Computed values

DFT-HSE06 run on monoclinic Cd₂Cs₂SSe₂ in C2/m, (100) plane strained biaxially by +1% finished: lattice constant a = 14.52 Å, lattice parameter b = 4.498 Å, cell parameter along the c axis = 8.901 Å, calculated density = 4.644 g/cc, mean nearest-neighbor separation = 2.817 Å, minimum distance from S to its nearest neighbors = 2.490 Å
HSE06+BSE run on orthorhombic MoO₂Cl₂ (dichlorodioxomolybdenum(VI)) in Pmc2₁ finished: ground-state direct-exciton binding energy = 1.272 eV